Simulation summary

1. Si3B10C (space group Cm), (010) surface: r²SCAN ionisation energy 5.3 eV
2. ZnMnO2 (space group P3m1), (11-20) surface: r²SCAN ionisation energy 4.6 eV
3. Be3P2 (space group Ia-3), (111) surface: r²SCAN ionisation energy 4.9 eV
4. RbAu (space group Fm-3m), (100) surface: r²SCAN ionisation energy 5.1 eV
5. (102)-oriented tetragonal HfO2 surface: r²SCAN ionisation energy 7.2 eV
6. (01-12)-oriented GaF3 surface (space group R-3c): r²SCAN ionisation energy 10.1 eV
7. (1-10)-oriented CdBr2Cl3 surface (space group P-1): r²SCAN+rVV10 ionisation energy 6.7 eV
8. (0001)-oriented Sr3As4O12Br2 surface (space group P-3): r²SCAN+rVV10 ionisation energy 7.9 eV
9. (010)-oriented Ge2TcO6 surface (space group P21/c): r²SCAN ionisation energy 7.4 eV
10. BaTaO2N (space group Pmc21), (110) surface: r²SCAN+rVV10 ionisation energy 5.2 eV
11. (103)-oriented BaMgTe2 surface (space group Pnma): r²SCAN+rVV10 ionisation energy 4.8 eV
12. (110)-oriented ordered AlSb0.5As0.5 surface (space group I-42d): r²SCAN ionisation energy 5.3 eV
13. (112)-oriented Ba5Bi2O2 surface (space group P4/mmm): r²SCAN+rVV10 ionisation energy 3.1 eV
14. Sn2Ge (space group C2/m), (11-2) surface: r²SCAN ionisation energy 4.6 eV
15. (110)-oriented Ta4Ir5As5 surface (space group I-4): GGA-PBEsol ionisation energy 4.6 eV
16. Bi2Po2Te (space group R-3m), (0001) surface: r²SCAN+rVV10 ionisation energy 5.2 eV
17. (010)-oriented TeO2 surface (space group Pbcn): r²SCAN+D4 ionisation energy 6.6 eV
18. (101)-oriented TlGaAs2 surface (space group I-42d): r²SCAN+rVV10 ionisation energy 4.7 eV
19. (100)-oriented Mn2SiO4 olivine surface: r²SCAN+U ionisation energy 4.5 eV
20. (100)-oriented ramsdellite MnO2 surface (space group Pnma): r²SCAN+U ionisation energy 7.4 eV
21. (10-10)-oriented ThSe2 surface (space group P-62m): r²SCAN ionisation energy 6.4 eV
22. (01-11)-oriented α-B2O3 surface (space group P3121): r²SCAN ionisation energy 8.5 eV
23. Ba2Co3O6(O2) (space group I-42m), (103)-oriented surface: r²SCAN ionisation energy 4.7 eV
24. (010)-oriented CdV2O6 surface (space group Pbcn): r²SCAN ionisation energy 8.3 eV
25. (100)-oriented cubic RuSe2 surface: r²SCAN+rVV10 ionisation energy 5.2 eV
26. NbO(PO4) (space group P4/n), (001)-oriented surface: r²SCAN ionisation energy 9.1 eV
27. YCuS2 (space group P21/c), (102) surface: r²SCAN ionisation energy 4.8 eV
28. CaTcSiO5 (space group C2/c), (100) surface: r²SCAN ionisation energy 5.1 eV
29. (110)-oriented orthorhombic SiS2 surface (space group Ibam): r²SCAN ionisation energy 6.5 eV
30. (100)-oriented zircon-type ScPO4 surface: r²SCAN ionisation energy 7.9 eV
31. Ra2BaWO6 (space group Fm-3m), (311) surface: r²SCAN ionisation energy 3.9 eV
32. K2TlBi2F10 (space group P4/m), (121) surface: r²SCAN ionisation energy 6.9 eV